Calculated properties

Within r2SCAN, Ni2Ga2Si (P-3m1) is found to have a magnetic moment per atom of 0.0 μB/atom.
SnAlAgS4 (#82) was studied in HSE06, where its magnetic moment per atom equals 0.0 μB/atom.
Within r2SCAN, GaNi2Sb (#63) is found to have a magnetic moment per atom of 0.0 μB/atom.
CaLuScZrS6 (C2) was studied in r2SCAN, where its magnetic moment per atom equals 0.0 μB/atom.
W8BaK7O24 (#221) was studied in r2SCAN, where its magnetic moment per atom equals 0.0 μB/atom.
Within r2SCAN, Co3Cu5C (P-3m1) is found to have a magnetic moment per atom of 0.0 μB/atom.
Within r2SCAN, WBaS4 (#142) is found to have a magnetic moment per atom of 0.0 μB/atom.
Within r2SCAN, Ga8HgIr9 (#129) is found to have a magnetic moment per atom of 0.0 μB/atom.
NdRuO3 (Pnma) was studied in r2SCAN (remark: 4f moments left out), where its magnetic moment per atom equals 0.0 μB/atom.
Bi6CdO20P4 (#2) was studied in r2SCAN, where its magnetic moment per atom equals 0.0 μB/atom.
K2BaSiTe4 (P-421c) was studied in r²SCAN+rVV10, where its magnetic moment per atom equals 0.0 μB/atom.
Within r2SCAN, Fe3Zr3SiP2 (#189) is found to have a magnetic moment per atom of 0.0 μB/atom.
ordered In0.8Ga0.2Sb0.2As0.8 (#82) was studied in HSE06, where its magnetic moment per atom equals 0.0 μB/atom.
AlCd2AgO4 (#82) was studied in r2SCAN, where its magnetic moment per atom equals 0.0 μB/atom.
ordered Al8Hf3Ge0.5Si0.5O20 (#25) was studied in r²SCAN0, where its magnetic moment per atom equals 0.0 μB/atom.
Within r2SCAN, Be2Pt3La (#65) is found to have a magnetic moment per atom of 0.0 μB/atom.